Computed values

compound & symmetry & case & theory & remark & result \\
\hline
monoclinic Sb$_4$P$_3$Cl$_3$ & Pm, no. 6 & point defect S$_{\mathrm{Cl}}$ (site 6 of 6), 16.7% S substitution & vdW-DF-cx & - & electronic density of states near the Fermi level (within about 0.4 eV) 0.180 states/eV per atom \\
hexagonal TiMoS$_4$ & P-6m2, no. 187 & point defect Vac$_{\mathrm{S}}^{0}$ (next to 3 Mo), calculated in a cell of 24 atoms & DFT (LDA) & - & electronic density of states near the Fermi level (within about 0.4 eV) 0.351 states/eV per atom \\
tetragonal Ta$_2$AgAl$_5$ & P4/mmm, no. 123 & point defect Ta$_{\mathrm{Al}}^{0}$ (next to 8 Al and 4 Ta), calculated in a cell of 32 atoms & DFT-r2SCAN & - & electronic density of states near the Fermi level (within about 0.4 eV) 0.469 states/eV per atom \\
hexagonal LiAg$_3$ & P6$_3$/mmc, no. 194 & point defect Cu$_{\mathrm{Li}}$, 16.7% Cu substitution & DFT-PBEsol & doubtful & electronic density of states near the Fermi level (within about 0.4 eV) 0.252 states/eV per atom \\
RbKBaSr5 & Amm2 & - & DFT-r2SCAN & - & electronic density of states near the Fermi level (within about 0.4 eV) 1.215 states/eV per atom; formation energy referenced to the P-6m2 phases of RbKBa$_6$ and RbKSr$_6$ 0.458 meV per atom \\
monoclinic TaMo$_3$S$_6$Se$_2$ & Pm, no. 6 & point defect Br$_{\mathrm{S}}$ (site 2 of 6), substituted fraction x = 1/12 & DFT (LDA) & - & electronic density of states near the Fermi level (within about 0.4 eV) 0.154 states/eV per atom \\
orthorhombic PbSiGe$_2$ & Pmm2, no. 25 & - & DFT-PBEsol & - & electronic density of states near the Fermi level (within about 0.4 eV) 0.109 states/eV per atom \\
Ta3WN4 & P-6m2 & neutral Ta vacancy (site 1 of 2), 32-atom cell & DFT-r2SCAN & - & electronic density of states near the Fermi level (within about 0.4 eV) 0.207 states/eV per atom \\
tetragonal InLiO & P4/mmm, no. 123 & ε$_{biaxial}$ = -1.5%, strain plane (001) in the ordered-cell basis & rev-vdW-DF2 & - & electronic density of states near the Fermi level (within about 0.4 eV) 0.166 states/eV per atom \\
orthorhombic ZrTaIr$_2$Si$_2$ & Pmn2$_1$, no. 31 & - & r²SCAN+rVV10 & - & electronic density of states near the Fermi level (within about 0.4 eV) 0.445 states/eV per atom \\
NiTi & P21/m & Ag substituting for Ni, under -1.5% of biaxial strain in the (010) plane, 12.5% Ag & DFT-PBEsol & - & electronic density of states near the Fermi level (within about 0.4 eV) 1.036 states/eV per atom \\
monoclinic PdNiGeSi & P2$_1$, no. 4 & - & AM05 & - & electronic density of states near the Fermi level (within about 0.4 eV) 0.339 states/eV per atom \\